Computed values

Al5In3Be4S16 (Pm) by DD-RSH-CAM with spin-orbit coupling => calculated band gap 3.21 eV